1. TaWMo2Si8 [I-4m2]: SCAN density of states within about 0.4 eV of the Fermi level 0.227 states/eV per atom
2. Ir₃Ni₂Si₁₀ [I4/mmm]: LAK density of states within about 0.4 eV of the Fermi level 0.217 states/eV per atom
3. PbGeCSi [P3m1], at 1.5 GPa: SCAN density of states within about 0.4 eV of the Fermi level 0.190 states/eV per atom
4. TiMoCo₄ [R3̄m]: GGA-PBEsol density of states within about 0.4 eV of the Fermi level 1.512 states/eV per atom, spin polarisation near the Fermi level -11.04 %, largest spin moment on one atom 0.503 μB
5. W2SnMoSe4Te4 [Cm], +2% biaxial strain in the (100) plane: GGA-PBE density of states within about 0.4 eV of the Fermi level 0.254 states/eV per atom
6. Mo₂CrN₃ [Cmc2₁]: AM05 density of states within about 0.4 eV of the Fermi level 0.629 states/eV per atom
7. Ba₃Hf₂Te₇ [I4/mmm]: GGA-PBE density of states within about 0.4 eV of the Fermi level 0.156 states/eV per atom
8. Ga₆PNAs₃Sb [Cm], (010)-plane biaxial strain: +1%: r2SCAN meta-GGA density of states within about 0.4 eV of the Fermi level 0.072 states/eV per atom